Relaxed structures from a DFT study of the reaction O-H* + O-Al(acac)2* → (O)2Al(acac)* + Hacac (later ligand exchange; following O-H* + Al(acac)3 → O-Al(acac)2* + Hacac; the grafted Al is bonded to one O and two OH of the surface) on hydroxylated α-Al2O3(0001), with 15.3 bridging OH per nm²

They can include metastable forms, forms that only their symmetry keeps from distorting, and reference structures, such as a clean host or a free molecule. Many lattices were held, and may come from another functional. Learned potentials proposed many of the starting structures, and made any amorphous part.

A slab (50 Al, 10 C, 34 H and 88 O atoms), relaxed in r2SCAN+rVV10 with the first 35 atoms held:
182
Lattice="12.5758 0 0 -6.2879 10.891 0 0 0 25" pbc="T T F"
Al 0.001 0 6
Al 8.085 1.556 6
Al 3.594 3.112 6
Al -0.897 4.668 6
Al 7.187 6.224 6
Al 2.696 7.78 6
Al -1.796 9.335 6
O 11.002 0.59 6.137
O 1.299 1.069 6.137
O 3.871 1.453 6.137
O 6.511 2.146 6.137
O 9.383 2.625 6.137
O -0.621 3.009 6.137
O 2.019 3.702 6.137
O 4.892 4.181 6.137
O 7.464 4.565 6.137
O -2.472 5.258 6.137
O 0.401 5.737 6.137
O 2.972 6.121 6.137
O 5.612 6.814 6.137
O -4.091 7.293 6.137
O -1.519 7.677 6.137
O 1.121 8.369 6.137
O 3.994 8.848 6.137
O 6.565 9.233 6.137
O -3.37 9.925 6.137
O -0.498 10.404 6.137
O 2.074 10.788 6.137
Al 5.39 1.038 7.002
Al 0.899 2.594 7.002
Al 8.984 4.149 7.002
Al 4.492 5.705 7.002
Al 0.001 7.261 7.002
Al -4.49 8.817 7.002
Al 3.594 10.373 7.002
Al 2.695 0.518 7.28
Al 10.778 2.073 7.28
Al 6.289 3.629 7.278
Al 1.798 5.19 7.276
Al -2.694 6.744 7.277
Al 5.39 8.298 7.279
Al 0.899 9.855 7.28
O 4.272 0.071 8.283
O 6.785 0.562 8.278
O 9.599 0.933 8.279
O -0.219 1.62 8.283
O 2.292 2.111 8.279
O 5.104 2.488 8.281
O 7.872 3.177 8.281
O 10.385 3.667 8.282
O 0.609 4.039 8.274
O 3.379 4.729 8.271
O 5.894 5.223 8.273
O 8.706 5.597 8.276
O -1.116 6.292 8.278
O 1.397 6.785 8.275
O 4.214 7.157 8.267
O 6.976 7.844 8.275
O -3.092 8.342 8.273
O -0.284 8.715 8.275
O 2.478 9.405 8.276
O 4.991 9.894 8.274
O -4.776 10.266 8.281
Al -0.897 4.67 9.145
Al 7.195 6.22 9.141
Al 8.085 1.552 9.153
Al 3.59 3.111 9.155
Al 2.704 7.788 9.161
Al -1.795 9.336 9.151
Al 6.283 10.883 9.153
Al 5.38 1.048 9.615
Al 0.89 2.581 9.596
Al 8.984 4.143 9.61
Al 4.504 5.706 9.59
Al 0.001 7.27 9.604
Al -4.494 8.816 9.606
Al 3.585 10.365 9.611
O 2.181 3.602 10.445
O 0.209 5.617 10.443
O 2.985 6.352 10.408
O 5.813 6.696 10.444
O 8.357 0.127 10.46
O 11.18 0.466 10.476
O 1.094 0.953 10.469
O 3.854 1.694 10.475
O 6.689 2.043 10.47
O 9.202 2.519 10.472
O -0.607 3.216 10.492
O 4.691 4.082 10.46
O 7.471 4.787 10.459
O -2.282 5.135 10.469
O 8.319 7.188 10.456
O -1.517 7.909 10.455
O 1.304 8.253 10.462
O 3.794 8.74 10.457
O 6.552 9.437 10.459
O -3.186 9.814 10.466
O -0.689 10.307 10.467
Al 1.835 5.246 11.28
Al 2.684 0.525 11.369
Al 10.783 2.057 11.401
Al 6.275 3.638 11.392
Al -2.667 6.746 11.374
Al 5.36 8.258 11.387
Al 0.906 9.85 11.377
Al 8.058 1.585 11.723
Al 3.557 3.204 11.74
Al -0.91 4.674 11.714
Al 7.194 6.243 11.696
Al -1.815 9.379 11.724
Al 6.238 10.834 11.724
Al 2.645 7.739 11.772
O -4.765 10.419 12.544
O 4.036 0.016 12.624
O 6.935 0.447 12.598
O 9.598 1.105 12.577
O 2.337 2.039 12.565
O 5.079 2.674 12.584
O 7.645 3.103 12.632
H 1.025 3.402 12.619
O -2.002 3.534 12.628
O 3.074 4.646 12.634
O 6.032 5.139 12.552
O 8.727 5.784 12.583
O -1.284 6.208 12.597
H 4.379 6.376 12.622
O 1.579 6.587 12.623
H -0.486 6.774 12.632
O 4.226 7.338 12.577
O 6.791 7.755 12.612
O -2.903 8.22 12.636
H 7.527 8.389 12.606
O -0.272 8.894 12.556
O 2.277 9.318 12.61
O 5.104 9.722 12.599
H 3.057 9.904 12.61
H 4.779 0.645 12.66
O -0.441 1.449 12.674
H 0.428 1.873 12.703
H 8.384 3.735 12.676
O 0.621 4.284 12.693
H 7.316 0.163 13.433
H 6.27 4.883 13.446
H 8.797 6.231 13.429
H -2.407 7.911 13.401
H 5.401 9.322 13.422
H 9.75 1.404 13.475
H 2.648 1.871 13.461
H 5.254 2.95 13.486
H -1.58 3.295 13.461
H -0.068 9.062 13.475
H -4.519 10.552 13.459
Al 1.881 5.281 13.836
H 2.561 8.609 14.469
O 1.985 3.668 14.933
H -2.17 6.017 14.941
H 0.613 1.081 15.045
O 0.513 5.881 15
O 3.24 5.969 15.012
H 4.499 5.051 15.115
O 5.476 4.941 15.363
H 7.886 5.604 15.363
C 3.663 7.095 15.432
C 0.986 3.113 15.491
C -0.378 5.145 15.532
C 2.739 8.246 15.496
C 5.879 6.138 15.749
C 1.117 1.656 15.834
C -0.222 3.773 15.758
C 5.017 7.205 15.835
H 2.169 1.368 15.873
C -1.659 5.829 15.893
H 1.772 7.91 15.88
C 7.323 6.201 16.086
H 7.69 7.227 16.092
H 3.144 9.058 16.1
H -1.023 3.222 16.236
H 5.396 8.162 16.168
H -1.45 6.796 16.357
H -2.297 5.225 16.539
H 0.628 1.412 16.779
H 7.495 5.753 17.07

A slab (50 Al, 10 C, 34 H and 88 O atoms), relaxed in r2SCAN+rVV10 with the first 35 atoms held:
182
Lattice="12.5758 0 0 -6.2879 10.891 0 0 0 25" pbc="T T F"
Al 0.001 0 6
Al 8.085 1.556 6
Al 3.594 3.112 6
Al -0.897 4.668 6
Al 7.187 6.224 6
Al 2.696 7.78 6
Al -1.796 9.335 6
O 11.002 0.59 6.137
O 1.299 1.069 6.137
O 3.871 1.453 6.137
O 6.511 2.146 6.137
O 9.383 2.625 6.137
O -0.621 3.009 6.137
O 2.019 3.702 6.137
O 4.892 4.181 6.137
O 7.464 4.565 6.137
O -2.472 5.258 6.137
O 0.401 5.737 6.137
O 2.972 6.121 6.137
O 5.612 6.814 6.137
O -4.091 7.293 6.137
O -1.519 7.677 6.137
O 1.121 8.369 6.137
O 3.994 8.848 6.137
O 6.565 9.233 6.137
O -3.37 9.925 6.137
O -0.498 10.404 6.137
O 2.074 10.788 6.137
Al 5.39 1.038 7.002
Al 0.899 2.594 7.002
Al 8.984 4.149 7.002
Al 4.492 5.705 7.002
Al 0.001 7.261 7.002
Al -4.49 8.817 7.002
Al 3.594 10.373 7.002
Al 2.695 0.516 7.279
Al 10.778 2.073 7.281
Al 6.292 3.63 7.278
Al 1.797 5.191 7.274
Al -2.695 6.744 7.278
Al 5.391 8.297 7.279
Al 0.9 9.855 7.28
O 4.273 0.07 8.283
O 6.786 0.559 8.279
O 9.6 0.932 8.28
O -0.216 1.622 8.286
O 2.293 2.115 8.281
O 5.107 2.486 8.278
O 7.872 3.175 8.282
O 10.385 3.665 8.281
O 0.612 4.041 8.28
O 3.378 4.729 8.267
O 5.893 5.222 8.274
O 8.704 5.595 8.28
O -1.119 6.293 8.273
O 1.396 6.786 8.273
O 4.214 7.157 8.265
O 6.977 7.844 8.276
O -3.094 8.34 8.275
O -0.287 8.716 8.276
O 2.479 9.404 8.277
O 4.991 9.894 8.278
O -4.775 10.269 8.28
Al 3.599 3.114 9.134
Al -0.907 4.672 9.143
Al 8.088 1.552 9.157
Al 7.195 6.22 9.155
Al 2.705 7.787 9.158
Al -1.801 9.336 9.154
Al 6.285 10.883 9.153
Al 5.391 1.038 9.613
Al 0.892 2.585 9.597
Al 8.977 4.143 9.619
Al 4.515 5.707 9.59
Al -0.009 7.284 9.598
Al -4.495 8.807 9.609
Al 3.588 10.365 9.617
O 0.195 5.628 10.427
O 2.99 6.345 10.4
O 5.813 6.702 10.438
O 8.362 0.124 10.464
O 11.185 0.471 10.477
O 1.101 0.96 10.474
O 3.85 1.679 10.461
O 6.692 2.035 10.47
O 9.209 2.518 10.474
O -0.596 3.223 10.498
O 2.194 3.61 10.464
O 4.691 4.071 10.456
O 7.458 4.781 10.467
O -2.281 5.13 10.472
O 8.308 7.181 10.466
O -1.526 7.905 10.456
O 1.306 8.255 10.458
O 3.798 8.736 10.464
O 6.557 9.444 10.46
O -3.188 9.81 10.464
O -0.69 10.299 10.469
Al 1.797 5.269 11.233
Al 2.683 0.507 11.37
Al 10.788 2.064 11.41
Al 6.284 3.619 11.426
Al -2.683 6.737 11.387
Al 5.374 8.265 11.389
Al 0.907 9.851 11.391
Al 8.066 1.578 11.727
Al 3.59 3.126 11.686
Al -0.892 4.68 11.718
Al 7.165 6.222 11.723
Al -1.813 9.368 11.729
Al 6.242 10.848 11.721
Al 2.641 7.765 11.77
O 6 5.117 12.546
O 4.223 7.303 12.513
O -4.763 10.439 12.547
O 4.036 0.014 12.617
O 6.932 0.445 12.592
O 9.609 1.112 12.582
O 2.357 2.071 12.579
O 5.079 2.664 12.586
O 7.657 3.089 12.627
H 1.075 3.409 12.634
O -1.963 3.543 12.643
O 0.722 4.317 12.647
O 3.191 4.661 12.637
H 3.984 5.244 12.63
O 8.717 5.76 12.566
O -1.288 6.207 12.595
O 1.608 6.567 12.577
H -0.519 6.809 12.633
O 6.77 7.747 12.621
O -2.928 8.223 12.619
H 7.529 8.354 12.627
O -0.273 8.878 12.553
O 2.256 9.309 12.634
O 5.121 9.738 12.604
H 4.783 0.64 12.665
O -0.429 1.46 12.675
H 0.437 1.885 12.707
H 8.372 3.745 12.68
H 3.03 9.898 12.668
H 7.275 0.17 13.446
H -2.509 7.936 13.436
H 5.457 9.41 13.442
H 9.741 1.406 13.484
H 2.691 1.887 13.465
H 5.198 2.973 13.499
H -1.561 3.295 13.483
H 5.991 4.93 13.495
H 8.802 6.036 13.48
H 4.32 7.267 13.468
H -0.026 8.981 13.472
H -4.509 10.529 13.464
Al 1.899 5.394 13.901
O 1.98 3.775 14.92
H -2.17 6.174 14.946
O 3.193 6.227 14.891
O 5.149 4.121 14.969
O 0.462 5.958 14.968
H 0.742 1.158 15.085
C 0.998 3.213 15.504
C -0.413 5.214 15.518
C -0.222 3.85 15.768
C 1.18 1.773 15.883
C -1.697 5.883 15.89
H 2.242 1.538 15.97
C 5.005 4.274 16.192
C 3.46 6.25 16.158
H -1.004 3.292 16.269
H -2.368 5.238 16.457
H -1.49 6.799 16.45
H 3.064 8.314 16.458
H 6.45 2.75 16.625
H 0.66 1.521 16.809
C 4.285 5.353 16.803
H 1.713 7.258 16.821
C 2.799 7.359 16.923
C 5.617 3.248 17.123
H 4.859 2.492 17.36
H 4.375 5.455 17.879
H 3.076 7.373 17.977
H 5.944 3.686 18.069

A slab (50 Al, 5 C, 26 H and 86 O atoms), relaxed in r2SCAN+rVV10 with the first 35 atoms held:
167
Lattice="12.5758 0 0 -6.2879 10.891 0 0 0 25" pbc="T T F"
Al 0.001 0 6
Al 8.085 1.556 6
Al 3.594 3.112 6
Al -0.897 4.668 6
Al 7.187 6.224 6
Al 2.696 7.78 6
Al -1.796 9.335 6
O 11.002 0.59 6.137
O 1.299 1.069 6.137
O 3.871 1.453 6.137
O 6.511 2.146 6.137
O 9.383 2.625 6.137
O -0.621 3.009 6.137
O 2.019 3.702 6.137
O 4.892 4.181 6.137
O 7.464 4.565 6.137
O -2.472 5.258 6.137
O 0.401 5.737 6.137
O 2.972 6.121 6.137
O 5.612 6.814 6.137
O -4.091 7.293 6.137
O -1.519 7.677 6.137
O 1.121 8.369 6.137
O 3.994 8.848 6.137
O 6.565 9.233 6.137
O -3.37 9.925 6.137
O -0.498 10.404 6.137
O 2.074 10.788 6.137
Al 5.39 1.038 7.002
Al 0.899 2.594 7.002
Al 8.984 4.149 7.002
Al 4.492 5.705 7.002
Al 0.001 7.261 7.002
Al -4.49 8.817 7.002
Al 3.594 10.373 7.002
Al 2.695 0.519 7.279
Al 10.781 2.076 7.278
Al 6.288 3.633 7.281
Al 1.796 5.189 7.279
Al -2.695 6.739 7.278
Al 5.391 8.296 7.279
Al 0.9 9.854 7.276
O 4.278 0.069 8.287
O 6.786 0.558 8.281
O 9.602 0.933 8.274
O -0.212 1.619 8.278
O 2.297 2.114 8.284
O 5.102 2.487 8.284
O 7.867 3.177 8.278
O 10.382 3.67 8.275
O 0.614 4.039 8.275
O 3.374 4.736 8.277
O 5.887 5.224 8.278
O 8.699 5.597 8.279
O -1.118 6.294 8.275
O 1.397 6.787 8.271
O 4.208 7.157 8.272
O 6.977 7.843 8.28
O -3.092 8.335 8.277
O -0.287 8.716 8.272
O 2.483 9.406 8.273
O 4.996 9.894 8.275
O -4.769 10.267 8.277
Al 8.09 1.559 9.146
Al -1.794 9.328 9.136
Al -6.28 10.888 9.143
Al 3.588 3.121 9.151
Al -0.899 4.669 9.152
Al 7.189 6.216 9.162
Al 2.696 7.783 9.151
Al 5.387 1.043 9.612
Al 0.895 2.601 9.607
Al 8.98 4.152 9.614
Al 4.486 5.712 9.606
Al -0.001 7.258 9.602
Al -4.489 8.795 9.609
Al 3.601 10.369 9.597
O 8.372 0.134 10.444
O 0.203 5.622 10.431
O 2.967 6.356 10.448
O 5.801 6.707 10.448
O 1.3 8.288 10.43
O 11.189 0.469 10.465
O 1.107 0.965 10.474
O 3.862 1.677 10.483
O 6.684 2.033 10.473
O 9.196 2.517 10.459
O -0.625 3.211 10.463
O 2.195 3.6 10.478
O 4.686 4.077 10.463
O 7.459 4.781 10.464
O -2.283 5.134 10.467
O 8.312 7.175 10.478
O -1.51 7.904 10.473
O 3.808 8.743 10.456
O 6.568 9.45 10.454
O -3.182 9.815 10.45
O -0.676 10.294 10.486
Al 0.948 9.864 11.33
Al 2.689 0.51 11.367
Al 10.777 2.061 11.381
Al 6.277 3.64 11.412
Al 1.772 5.263 11.404
Al -2.667 6.711 11.434
Al 5.393 8.282 11.374
Al 8.055 1.589 11.712
Al 3.571 3.152 11.709
Al -0.916 4.667 11.72
Al 7.168 6.22 11.74
Al 2.68 7.773 11.734
Al -1.83 9.343 11.683
Al 6.253 10.867 11.707
O 1.502 6.735 12.549
O 4.242 7.315 12.548
O -4.759 10.439 12.547
O 6.949 0.405 12.602
H 4.806 0.624 12.645
O 9.592 1.09 12.562
O 2.399 2.034 12.629
O 5.08 2.667 12.603
O 7.638 3.086 12.618
O -2.021 3.515 12.61
O 0.633 4.304 12.611
O 3.184 4.691 12.583
O 6.03 5.103 12.6
H 5.126 5.464 12.621
O 8.707 5.744 12.567
O -1.283 6.183 12.612
O 6.775 7.763 12.618
O -2.934 8.227 12.598
H 7.548 8.354 12.612
O 2.285 9.325 12.599
O 5.138 9.749 12.602
H 3.046 9.933 12.625
O -2.214 10.87 12.62
O -0.447 1.465 12.663
H 0.397 1.928 12.712
H 1.045 3.439 12.704
H 8.356 3.739 12.686
O -0.255 8.847 12.664
H 7.431 0.128 13.39
H 2.815 1.734 13.445
H 5.311 3.094 13.433
H -1.606 3.264 13.44
Al 0.009 7.039 13.404
H 5.539 9.442 13.419
H -0.278 9.452 13.419
H 9.752 1.394 13.456
H 2.799 4.786 13.458
H 8.855 5.909 13.498
H 4.353 7.551 13.469
H -2.566 8.046 13.471
H -4.565 10.609 13.468
O -1.091 7.883 14.777
O 0.69 6.021 14.864
H -3.616 8.002 15.681
H 0.705 3.563 15.828
C -1.603 7.327 15.815
C 0.073 5.579 15.879
C -1.106 6.156 16.375
C -2.791 8.025 16.402
C 0.688 4.388 16.548
H -2.546 9.078 16.566
H 1.727 4.613 16.8
H -1.584 5.736 17.25
H -3.123 7.57 17.335
H 0.149 4.08 17.444

A slab (50 Al, 5 C, 26 H and 86 O atoms), relaxed in r2SCAN+rVV10 with the first 35 atoms held:
167
Lattice="12.5758 0 0 -6.2879 10.891 0 0 0 25" pbc="T T F"
Al 0.001 0 6
Al 8.085 1.556 6
Al 3.594 3.112 6
Al -0.897 4.668 6
Al 7.187 6.224 6
Al 2.696 7.78 6
Al -1.796 9.335 6
O 11.002 0.59 6.137
O 1.299 1.069 6.137
O 3.871 1.453 6.137
O 6.511 2.146 6.137
O 9.383 2.625 6.137
O -0.621 3.009 6.137
O 2.019 3.702 6.137
O 4.892 4.181 6.137
O 7.464 4.565 6.137
O -2.472 5.258 6.137
O 0.401 5.737 6.137
O 2.972 6.121 6.137
O 5.612 6.814 6.137
O -4.091 7.293 6.137
O -1.519 7.677 6.137
O 1.121 8.369 6.137
O 3.994 8.848 6.137
O 6.565 9.233 6.137
O -3.37 9.925 6.137
O -0.498 10.404 6.137
O 2.074 10.788 6.137
Al 5.39 1.038 7.002
Al 0.899 2.594 7.002
Al 8.984 4.149 7.002
Al 4.492 5.705 7.002
Al 0.001 7.261 7.002
Al -4.49 8.817 7.002
Al 3.594 10.373 7.002
Al 2.696 0.517 7.279
Al 10.779 2.074 7.278
Al 6.29 3.631 7.279
Al 1.798 5.191 7.277
Al -2.695 6.743 7.279
Al 5.39 8.296 7.28
Al 0.899 9.854 7.279
O 4.271 0.07 8.28
O 6.787 0.561 8.273
O 9.601 0.932 8.277
O -0.214 1.621 8.282
O 2.295 2.117 8.285
O 5.103 2.486 8.279
O 7.87 3.176 8.278
O 10.384 3.67 8.277
O 0.616 4.04 8.278
O 3.373 4.735 8.278
O 5.889 5.224 8.277
O 8.701 5.597 8.278
O -1.116 6.29 8.273
O 1.397 6.781 8.277
O 4.208 7.156 8.274
O 6.977 7.843 8.281
O -3.093 8.338 8.276
O -0.284 8.711 8.275
O 2.482 9.404 8.276
O 4.993 9.892 8.275
O -4.771 10.267 8.278
Al 3.595 3.118 9.146
Al -0.895 4.674 9.132
Al -1.793 9.332 9.149
Al -6.284 10.882 9.142
Al 8.085 1.553 9.15
Al 7.192 6.219 9.16
Al 2.695 7.784 9.161
Al 5.388 1.041 9.606
Al 0.895 2.593 9.604
Al 8.973 4.147 9.607
Al 4.495 5.709 9.601
Al -0.002 7.269 9.619
Al -4.485 8.797 9.61
Al 3.587 10.365 9.605
O 2.98 6.357 10.446
O 5.803 6.707 10.447
O -0.693 10.304 10.446
O 8.362 0.127 10.454
O 11.189 0.463 10.465
O 1.107 0.961 10.469
O 3.857 1.678 10.475
O 6.688 2.039 10.463
O 9.202 2.515 10.458
O -0.622 3.215 10.47
O 2.186 3.598 10.486
O 4.687 4.069 10.453
O 7.462 4.783 10.459
O -2.292 5.142 10.461
O 0.203 5.62 10.451
O 8.313 7.179 10.481
O -1.527 7.892 10.459
O 1.316 8.266 10.45
O 3.808 8.745 10.467
O 6.567 9.449 10.454
O -3.187 9.804 10.466
Al 1.813 5.247 11.348
Al 2.689 0.502 11.363
Al 10.778 2.041 11.379
Al 6.281 3.639 11.404
Al -2.658 6.73 11.437
Al 5.391 8.283 11.37
Al 0.905 9.862 11.374
Al 8.062 1.588 11.717
Al 3.579 3.118 11.707
Al -0.981 4.646 11.674
Al 7.175 6.223 11.733
Al -1.811 9.355 11.714
Al 6.257 10.866 11.708
Al 2.665 7.784 11.76
O 3.178 4.653 12.544
O -0.259 8.931 12.499
O -4.759 10.426 12.546
O 4.048 0.004 12.618
O 6.935 0.46 12.589
O 9.605 1.08 12.561
O -0.41 1.495 12.64
H 0.444 1.953 12.612
O 2.389 2.035 12.634
O 5.09 2.669 12.599
O 7.648 3.099 12.611
O 10.542 3.493 12.606
O 6.032 5.107 12.593
H 5.139 5.493 12.583
O 8.712 5.748 12.564
O 1.603 6.654 12.634
O 4.245 7.315 12.556
O 6.774 7.761 12.617
O -2.894 8.206 12.643
H 7.539 8.361 12.624
O 2.277 9.329 12.633
O 5.148 9.753 12.615
H 3.031 9.945 12.646
H 4.816 0.604 12.652
H 8.36 3.758 12.672
O 0.572 4.422 12.652
O -1.288 6.128 12.674
H 0.965 3.647 13.068
H 7.303 0.14 13.416
H 2.823 1.691 13.422
H 5.329 3.095 13.427
H -1.618 3.24 13.433
H 3.031 4.93 13.446
H -2.444 7.916 13.443
H -0.094 8.97 13.442
H 5.576 9.437 13.416
H 9.751 1.381 13.459
H 8.835 5.949 13.492
H 4.371 7.603 13.461
H -4.556 10.598 13.465
Al 0.207 6.247 13.551
O -0.076 7.679 14.74
O 0.506 5.178 15.075
C 0.229 7.841 15.969
H 0.951 9.822 16.015
H -0.798 9.696 16.141
C 0.715 5.487 16.297
C 0.14 9.245 16.474
C 0.625 6.788 16.794
H 2.015 3.905 16.853
H 0.311 3.569 17.111
C 1.075 4.347 17.197
H 0.23 9.31 17.557
H 0.841 6.978 17.837
H 1.178 4.65 18.238

A slab (50 Al, 5 C, 26 H and 86 O atoms), relaxed in r2SCAN+rVV10 with the first 35 atoms held:
167
Lattice="12.5758 0 0 -6.2879 10.891 0 0 0 25" pbc="T T F"
Al 0.001 0 6
Al 8.085 1.556 6
Al 3.594 3.112 6
Al -0.897 4.668 6
Al 7.187 6.224 6
Al 2.696 7.78 6
Al -1.796 9.335 6
O 11.002 0.59 6.137
O 1.299 1.069 6.137
O 3.871 1.453 6.137
O 6.511 2.146 6.137
O 9.383 2.625 6.137
O -0.621 3.009 6.137
O 2.019 3.702 6.137
O 4.892 4.181 6.137
O 7.464 4.565 6.137
O -2.472 5.258 6.137
O 0.401 5.737 6.137
O 2.972 6.121 6.137
O 5.612 6.814 6.137
O -4.091 7.293 6.137
O -1.519 7.677 6.137
O 1.121 8.369 6.137
O 3.994 8.848 6.137
O 6.565 9.233 6.137
O -3.37 9.925 6.137
O -0.498 10.404 6.137
O 2.074 10.788 6.137
Al 5.39 1.038 7.002
Al 0.899 2.594 7.002
Al 8.984 4.149 7.002
Al 4.492 5.705 7.002
Al 0.001 7.261 7.002
Al -4.49 8.817 7.002
Al 3.594 10.373 7.002
Al 2.696 0.517 7.279
Al 10.779 2.072 7.277
Al 6.29 3.632 7.278
Al 1.797 5.19 7.277
Al -2.694 6.744 7.279
Al 5.39 8.296 7.28
Al 0.898 9.855 7.278
O 4.268 0.073 8.278
O 6.786 0.565 8.271
O 9.602 0.932 8.275
O -0.214 1.617 8.281
O 2.293 2.118 8.283
O 5.102 2.491 8.279
O 7.871 3.178 8.279
O 10.384 3.668 8.277
O 0.614 4.037 8.272
O 3.373 4.737 8.28
O 5.891 5.226 8.277
O 8.703 5.597 8.278
O -1.116 6.289 8.272
O 1.397 6.781 8.277
O 4.209 7.155 8.278
O 6.977 7.841 8.284
O -3.091 8.337 8.28
O -0.287 8.711 8.273
O 2.481 9.404 8.275
O 4.993 9.89 8.274
O -4.771 10.265 8.279
Al 8.086 1.552 9.149
Al 3.591 3.12 9.146
Al -0.893 4.671 9.128
Al 6.291 10.878 9.145
Al 7.196 6.219 9.158
Al 2.694 7.786 9.162
Al -1.792 9.337 9.155
Al 5.381 1.051 9.604
Al 0.895 2.587 9.603
Al 8.978 4.145 9.605
Al 4.495 5.716 9.604
Al -0.003 7.262 9.61
Al -4.482 8.798 9.618
Al 3.587 10.362 9.604
O 8.359 0.133 10.445
O 0.203 5.603 10.44
O 1.302 8.277 10.444
O -0.701 10.319 10.438
O 11.189 0.455 10.461
O 1.108 0.957 10.469
O 3.851 1.696 10.467
O 6.689 2.044 10.463
O 9.198 2.514 10.462
O -0.623 3.202 10.469
O 2.174 3.606 10.483
O 4.699 4.082 10.456
O 7.467 4.786 10.463
O -2.292 5.136 10.461
O 2.974 6.36 10.451
O 5.807 6.695 10.466
O 8.322 7.181 10.49
O -1.513 7.886 10.47
O 3.805 8.74 10.464
O 6.564 9.439 10.461
O -3.184 9.805 10.471
Al 2.694 0.516 11.367
Al 10.775 2.027 11.378
Al 6.287 3.635 11.385
Al 1.805 5.259 11.356
Al 5.376 8.271 11.388
Al 0.895 9.885 11.368
Al -2.632 6.721 11.456
Al 8.06 1.58 11.723
Al 3.569 3.162 11.704
Al -0.976 4.62 11.663
Al 7.189 6.243 11.723
Al -1.806 9.366 11.725
Al 6.262 10.857 11.711
Al 2.639 7.8 11.76
H -0.011 8.074 12.54
O 4.048 0.02 12.607
O 6.916 0.47 12.577
H 4.819 0.616 12.642
O 9.603 1.068 12.551
O -0.422 1.481 12.639
H 0.418 1.963 12.629
O 2.378 2.068 12.622
O 5.09 2.673 12.57
O 7.661 3.1 12.626
O 10.528 3.48 12.593
H 8.41 3.722 12.649
O 3.131 4.664 12.597
O 6.056 5.111 12.609
O 8.72 5.761 12.59
O 1.498 6.704 12.587
O 4.202 7.302 12.557
O 6.766 7.756 12.633
H 7.512 8.379 12.647
O -0.251 9.008 12.562
O 2.278 9.351 12.607
O 5.14 9.745 12.609
H 3.04 9.956 12.618
O -4.753 10.431 12.551
O 0.566 4.377 12.694
H 3.831 5.335 12.685
O -1.243 6.085 12.67
O -2.844 8.189 12.668
H 1.085 3.648 13.064
H 7.234 0.072 13.392
H 2.781 1.757 13.44
H -1.651 3.221 13.428
H 6.476 4.815 13.422
H 5.525 9.449 13.438
H 9.764 1.312 13.463
H 5.257 2.961 13.468
H 8.878 6.056 13.488
H 4.332 7.528 13.479
H -2.344 7.953 13.461
H -4.552 10.604 13.47
Al 0.255 6.052 13.617
O -0.323 7.38 14.781
O 1.041 5.208 15.077
H -0.031 9.89 15.147
C 0.448 7.911 15.65
H 3.528 4.768 15.9
C 1.731 5.865 15.936
C 0.096 9.301 16.06
C 1.531 7.22 16.209
C 2.788 5.082 16.644
H -0.876 9.291 16.562
H 0.84 9.75 16.717
H 2.157 7.713 16.941
H 2.348 4.171 17.059
H 3.281 5.65 17.433
